| compound | symmetry | system | theory | remark | ionization energy [eV] |
|---|---|---|---|---|---|
| LiLuTe2 | R-3m | (11-20) surface, 10.5 Å thick layer | r2SCAN+SOC | - | 4.81 |
| YbCeSe3 | Cmcm | (110) surface, 3.8 Å thick layer | r²SCAN | 4f levels left out | 5.86 |
| Cu2SiO3 | Cmc21 | (110) surface, 4.7 Å film | sX-LDA | - | 7.63 |
| Ca2CrNbO6 | P21/c | (010) surface, 8.2 Å film | HSE06 | not the ground state | 5.94 |
| In2GaAlTe4 | C2 | (100) surface, 7.0 Å film | HISS | - | 5.74 |
| θ-aluminum(III) oxide | - | (001) surface, 10.9 Å thick layer | LDA | - | 6.90 |
| Mg2PbF6 | P-31m | (11-20) surface, 10.6 Å thick layer | r²SCAN | - | 7.95 |
| RbSb | P212121 | (001) surface, 12.7 Å film | PBEsol | - | 2.29 |
| SnSe3 | P2_1/m | (100) surface, 16.8 Å thick layer | r²SCAN | - | 4.70 |
| RbNaMgO2 | C2/c | (001) surface, 9.3 Å film | LDA | - | 3.80 |
| Cs2HfCl4Br2 | C2/m | (100) surface, 19.1 Å thick layer | WC | - | 6.09 |
| alpha-Ga2O3 | R-3c | (0001) surface, 9.0 Å film | HSE06@PBE | - | 7.98 |
| Al2SiS | I-42d | (110) surface, 15.7 Å thick layer | LDA | - | 5.25 |
| ordered Ga0.5Al0.5N | Pca2_1 | (100) surface, 5.4 Å thick layer | HSE06@PBE | - | 6.49 |
| TaGaOCl4 | C2 | two-dimensional (2D) nanosheet, thickness 1 layer | TM | - | 6.92 |
| CsFeGaF6 | P312 | (11-20) surface, 10.8 Å thick layer | PBEsol | - | 3.95 |
| CsRb2LaF6 | C2/m | (010) surface, 14.0 Å thick layer | r²SCAN | - | 7.14 |
| CdHfF6 | - | (001) film, about 8 Å thick, with Br for the outermost F | PBEsol | - | 7.70 |
| Ba2PbF6 | Immm | (100) surface, 4.3 Å thick layer | HISS | - | 7.53 |
| RbScO2 | I-42d | (110) surface, 8.4 Å film | HSE06 | - | 5.13 |
| KNaLaNbO5 | P4/nmm | (100) surface, 8.6 Å thick layer | r²SCAN | - | 4.56 |
| SrCo4Ge6 | - | thin film exposing the (001) face, around 8 Å in thickness, indices relative to the ordered structure's axes | vdW-DF-cx | - | 4.42 |
| BaY2NiO5 | Immm | (100) surface, 3.7 Å thick layer | HISS | not the ground state | 5.52 |
| Sc2In2GaN5 | Immm | (010) surface, 9.1 Å thick layer | LDA | - | 4.55 |
| Tl5BiTe4 | - | thin film exposing the (110) face, about 9 Å thick, orientation given in the ordered crystal's axes, with rubidium in place of the outermost thallium | HSE12s | - | 4.00 |
| SrSnS2 | Pmn21 | (110) surface, 11.7 Å film | HSE06 | - | 3.34 |
| orthorhombic silicon diphosphide | Pnma | two-dimensional (2D) nanosheet, thickness 1 layer | LDA | - | 5.94 |
| LiC2HO2 | P-1 | (010) surface, 4.7 Å thick layer | vdW-DF-C09 | - | 6.13 |
| Cu2ZrS3 | C2/m | (001) surface, 12.8 Å thick layer | PBEsol | - | 4.65 |
| ordered In0.5Ga0.5O | R-3m | (11-20) surface, 4.5 Å thick layer | LDA | - | 4.64 |
| NiBi2F8 | - | two-dimensional (2D) nanosheet | LDA+U | - | 8.50 |
| CaAlSiH | P3m1 | (11-20) surface, 6.2 Å thick layer | LDA | - | 4.42 |